{"formula": "CdHg₃O₄", "sg": "Pm3̄m", "xc": "PET-OMAD-S (machine-learned potential)", "remark": "doubtful: the cell and its end members may not have kept one structure", "alloy formation enthalpy from the Fm3̄m parent compounds CdO and HgO [meV atom⁻¹]": 4.634}